Computed values

Compound	Symmetry	Case	Theory	Remark	Result
antiparallel bilayer of SnSe2 with its upper layer shifted 1/6 of the cell's long diagonal from AbC CbA stacking	-	under a vertical pressure of 4 GPa, sites lettered from the bottom, anions in capitals, AbC AcB is at 1/3	r2SCAN+rVV10	not checked against measurements	energy (enthalpy) relative to AbC AcB stacking 191.74 meV per unit cell; interlayer spacing between the facing atomic planes 3.028 Å; electrostatic potential step (vacuum above minus below) 30.3 mV
gas-phase reaction e + WCl2(OH) → WCl(OH) + Cl⁺ + 2e	-	-	ωB97M-V//ωB97X-D3(BJ)	not checked against measurements; a ground state's spin is unsure	thermochemical threshold energy at 0 K 17.10 eV
Si(100)-(2×1):H with one H on each dimer atom	-	etch step (*Si)2(*SiH)SiH + HF(g) + HF(g) → (*Si)2(*SiH)SiF + HF(g) + H2(g) (HF replacing H, with a second HF as the proton's relay), 1.18 nm² cell	ωB97M-V//r2SCAN+rVV10	not checked against measurements	co-adsorption energy of both molecules before reaction (negative if bound) -0.50 eV; reaction energy (from the separated reactants to the separated products) -0.94 eV; reaction energy (from the separated reactants to the adsorbed products, before desorption) -1.38 eV; desorption energy of both gaseous products 0.43 eV
F on O's site in a stack of amorphous Al2O3 between W(110) electrodes with 6.2 more O per nm²	-	1.8 Å from the electrode's outer plane at interface 1, at a site bonded to 1 Al + 3 W, 8.8×10¹³ per cm²	r²SCAN	one site in one model; the defect moves or rebonds away from this site; only its sign was checked against measurements	shift of the electron barrier (positive if the effective work function rises) 0.26 eV
α-gallia	-	arsenic-for-gallium substitution, neutral, 1e20 defects/cm³	HSE06 (partly with r2SCAN force constants) + T-matrix and Boltzmann transport	the same calculation in r2SCAN missed its lab check	mean phonon-defect scattering rate (1.5 THz) 3.7 ns⁻¹; mean phonon-defect scattering rate (2 THz) 26 ns⁻¹; mean phonon-defect scattering rate (3 THz) 91 ns⁻¹; mean phonon-defect scattering rate (4 THz) 79 ns⁻¹; mean phonon-defect scattering rate (6 THz) 43 ns⁻¹; mean phonon-defect scattering rate (8 THz) 67 ns⁻¹
adsorbed CF on Co(0001)	-	-	rev-vdW-DF2	-	shortest bond from adsorbate C to surface Co 1.86 Å; C-F bond length within the adsorbate 1.33 Å
α-quartz silicon dioxide	-	interstitial nitrogen atom, charge +1, C1 symmetry	PBEsol at r2SCAN's lattice	-	bond length N-O (at the defect) 1.218 Å
an antiparallel bilayer of PtS2 in AbC AcB stacking	-	sites lettered from the bottom, anions in capitals	LDA	not checked against measurements	valence band maximum relative to the vacuum above -5.796 eV; conduction band minimum relative to the vacuum above -4.880 eV
V_O with added N near the a-Al2O3/a-InGaZn4O7 interface	-	0.7 Å into the amorphous Al2O3 from interface 1	HSE	one site in one model	net spin moment (charge state 0) 1 μB; length of the N atom's shortest bond, to Al (charge state 0) 1.867 Å; intrinsic atomic orbital (IAO) charge of the N atom (charge state 0) -0.88 e; largest Hirshfeld spin of one atom, on N (charge state 0) 0.76 μB
bare Au(111)	-	ordered monolayer of the phosphonic acid C10H6F17O3P (R-PO(OH)2 → RPO3H* + ½ H2, R = 1H,1H,2H,2H-perfluorodecyl), 2.29 molecules per nm², 1 per cell	r2SCAN+rVV10 on rev-vdW-DF2 geometries	not checked against measurements; without the herringbone reconstruction	reaction energy per molecule (from the uncoated surface and the gas, negative if favourable) -1.29 eV; work function of the uncoated surface 5.29 eV
interstitial H in amorphous Ga-Zn oxide (Ga:Zn = 1:5)	-	Fermi level at the conduction band minimum, against ½H2	r²SCAN	a learned potential made the glass; not checked against measurements	standard deviation over samples of the formation energy at the most stable site (charge +1) 0.12 eV; standard deviation over samples of the formation energy at the most stable site (charge -1, counting only the hydride at -1) 0.28 eV
Mg3Au	P6_3/mmc	r2SCAN structure	GGA-PBEsol	-	ballistic conductance per area (across the (0001) plane) 0.424 ×10¹⁵ S/m²; ballistic conductance per area (across the (10-10) plane) 0.555 ×10¹⁵ S/m²; ballistic conductance per area (across the (11-20) plane) 0.541 ×10¹⁵ S/m²; ballistic conductance per area (across the (10-11) plane) 0.550 ×10¹⁵ S/m²
clean Mo(110) surface	-	tricarbonyl(cycloheptatriene)molybdenum adsorbed on a full inhibitor layer of butanal (bound by butanal → C4H7O* + ½ H2; 5.9 per nm²), 1.54 nm² cell	transition-state theory on r2SCAN+rVV10	not checked against measurements; with estimated vibrations	log10 of the rate constant of molecular desorption in s⁻¹ (150 °C) 12.3
clean Ru(0001) surface	-	reaction HfCl4 → HfCl4* (between the inhibitors) at a full inhibitor layer of pivalic acid (bound by tBuCOOH → C5H9O2* + ½ H2; 3.8 per nm²), less one molecule per cell,, 1.57 nm² cell	r2SCAN+rVV10	not checked against measurements; the inhibitors move aside, over an unknown barrier; the top may be a constrained point on the way into the layer	transition-state energy (relative to the separated reactants) -0.06 eV; activation barrier (from the adsorbed state) 0.49 eV
clean AlN(11-20) surface	-	reaction Be (adatom) + Al (top layer) → Be (top layer) + Al (adatom) (incorporation of an adatom), 1.07 nm² cell	ωB97M-V//r2SCAN+rVV10	not checked against measurements	incorporation energy (negative if favourable) -0.56 eV
shorted BaTiO3 FeCAP (P4mm phase, (001) orientation) with MoO2-terminated SrMoO3(001) on both sides	-	17 cation planes thick, ending in BaO, cubic perovskite SrMoO3 strained to fit the film, abrupt single-domain model, planes counted from the interface that the polarization points away from	r2SCAN+rVV10	not checked against measurements	out-of-plane polar cation-anion offset in cation plane 7 0.08 Å; out-of-plane polar cation-anion offset in cation plane 8 0.10 Å; out-of-plane polar cation-anion offset in cation plane 9 0.08 Å; out-of-plane polar cation-anion offset in cation plane 10 0.10 Å; out-of-plane polar cation-anion offset in cation plane 11 0.08 Å; out-of-plane polar cation-anion offset in cation plane 12 0.09 Å